Simulation summary

ordered Hf0.5Zr0.5O2 in Pc, #7, silicon–hydrogen complex (Si_Hf–H_i), polar orthorhombic phase, Hf and Zr in alternate (001) planes, charge 0, spin 1/2, about C1 symmetry, nucleus: Si with 3 O at 1.64 to 1.66 Å, part of the defect and with the most spin | DD-PBE0 on HSE06 geometries (remark: this charge is never the stable one; the isotropic part lacks core polarization) | isotropic ²⁹Si hyperfine coupling a -1077 MHz | axial ²⁹Si hyperfine coupling b (A∥ = a + 2b) -55.8 MHz
beta-Ga2O3 (010) (clean surface), O atom (in C4H10AlO; bonded to C and Al, and to Ga of the surface) of reacted AlMe2(OiPr) (split into C4H10AlO (on Ga and O) and CH3 (on Ga)), adsorbed at an areal density of 0.73/nm² | PBEsol ΔSCF on r2SCAN+rVV10 geometries (remark: not checked against measurements; the surface is metastable, as it has a lower form; other products may be lower) | core-level O 1s binding-energy shift (relative to O bonded to C and Al in gaseous AlMe2(OiPr)) 0.54 eV